Calculated properties

Task: estimate the ωB97M-V//r2SCAN+rVV10 with a CCSD(T) cluster correction result for the reaction H(g) + F* → HF(g) (abstraction by a radical) at a surface C atom on otherwise H-passivated C(111) diamond surface (co-adsorbed H on an adjacent C, slab supercell with 0.88 nm² surface area per side) (remark: not checked against measurements).
Answer: adsorption energy before reaction (negative if bound) -0.01 eV, reaction energy (from the separated reactants to the separated products) -0.80 eV, reaction energy (from the separated reactants to the adsorbed products, before desorption) -0.84 eV and desorption energy of the gaseous product 0.04 eV

Q: What does DD-PBE0 on HSE06 geometries give for Y_Hf-Al_Hf in hafnium oxide (HfO2) (Pca21, orthorhombic) (charge -1, spin 1/2, about C1 symmetry, nucleus: O with 2 Hf at 2.05 to 2.09 Å and 1 Y at 2.13 Å, 2.93 Å from the atom with the most spin) (remark: this charge is never the stable one; the electron may be partly the host's own; the sign means little, as η is near 1)?
A: The quadrupole coupling eQVzz/h of ¹⁷O is 1.52 MHz.

Q: What does r²SCAN give for the (001) surface of Rh2Si (Pnma) (Co2Si-type structure, axes b < a < c, 22.1 Å slab, relaxed in the 1×1 cell, cut between atomic planes 0.80 Å apart, with Rh outermost on both sides, for the outermost Rh atom) (remark: r2SCAN probably overstates the clean faces' magnetism)?
A: The outward displacement from the bulk site is -0.16 Å, the lateral displacement from the bulk site is 0.14 Å, the Bader charge is -0.69 e and the shortest Rh-Si distance is 2.342 Å.

Task: estimate the B3LYP-D4/C-PCM with 12 explicit outer waters result for the triply charged cation [Ir(C6H5N3)(H2O)5]³⁺ in water (octahedral, singlet, ligand bound by 1 ring N, protonated at ring N; ligand, in any protonation state: benzotriazole).
Answer: mean bond length from Ir to the ligand's ring N 2.015 Å, mean bond length from Ir to water 2.069 Å, number of hydrogen bonds donated to the outer waters 11 and number of hydrogen bonds accepted from the outer waters 1